Simulation summary

GGA-PBE run on orthorhombic PbBrCl [Cmmm], superlattice with a 1 + 1 repeat finished: mean distance from Cl to its 3 nearest neighbours = 2.933 Å